YMg3(AsO4)(SO4)3 [P-4m2] by r2SCAN meta-GGA → crystallographic density D_x 3.70 g/cm^3, cohesion energy 4.94 eV per atom
GdCuHg₇Zn₇Se₈S₈ [Cm, No. 8] by r2SCANh → crystallographic density D_x 6.33 g/cm^3, energy relative to competing phases 109 meV per atom
Ti₉O₁₇ [Cm, No. 8] by r2SCAN meta-GGA → crystallographic density D_x 3.98 g/cm^3, energy relative to competing phases 37 meV per atom, cohesion energy 6.74 eV per atom, N(E_F) 0.20 per eV per atom
Ti2BC [Pmma] by r2SCAN meta-GGA → crystallographic density D_x 4.63 g/cm^3, energy relative to competing phases 47 meV per atom, cohesion energy 6.72 eV per atom, N(E_F) 0.34 per eV per atom
Gd₄CuHf₂O₁₂ [P1̄, No. 2] by r2SCAN meta-GGA → crystallographic density D_x 8.31 g/cm^3, energy relative to competing phases 83 meV per atom, cohesion energy 6.72 eV per atom
MgCdBe₂Te₄ [Pc, No. 7] by r2SCAN+rVV10 → crystallographic density D_x 5.00 g/cm^3, energy relative to competing phases 28 meV per atom, cohesion energy 3.21 eV per atom
Co₄Al₂CAs [P4mm, No. 99] by r2SCAN meta-GGA → crystallographic density D_x 6.79 g/cm^3, energy relative to competing phases 346 meV per atom, cohesion energy 4.55 eV per atom, N(E_F) 0.37 per eV per atom
Pt2CuAg [R-3m] by r2SCAN meta-GGA → crystallographic density D_x 15.73 g/cm^3, energy relative to competing phases 2 meV per atom, cohesion energy 4.66 eV per atom, N(E_F) 0.38 per eV per atom